First-principles data

HSE06@PBE run on PbCdSSe [R3m], (11-20) face, 8.2 Å film finished: theoretical band gap = 1.90 eV
r2SCAN run on eta-Sn4Au [Ccce], (110) face, 11.5 Å film finished: theoretical band gap = 0.00 eV
HSE06@PBE run on MoSnSrO6 [P312], (11-20) face, 10.7 Å film finished: theoretical band gap = 3.49 eV
PBE run on GaSc3N4 [Cmmm] finished: theoretical band gap = 0.52 eV